Computed values

At the DFT-HSE06 level, a-In-Ga-Zn-O (In:Ga:Zn = 4:2:3) containing an Cl_i defect (site average) (remark: a learned potential made the glass; not checked against measurements; a lower hop is often missed; one hop doesn't show how mobile it is) shows a lowest energy barrier for one Cl jump between sites at charge state -1 of 1.16 eV.
According to DFT-r2SCAN, oxygen vacancy (V_O) in amorphous tin zinc oxide with Sn:Zn = 2:1 (site average) (remark: a learned potential made the glass; not checked against measurements) has a lowest single-hop vacancy migration barrier, charge +2 of 0.63 eV.
At the HSE06 (relaxed in HSE06) level, (2H)_O in low-density a-InGaZnO4 (density 4.75 g/cm³) (site average) (remark: a learned potential made the glass; not checked against measurements) shows an Ea,min of a single metal-to-metal H hop, q = 0 of 0.79 eV.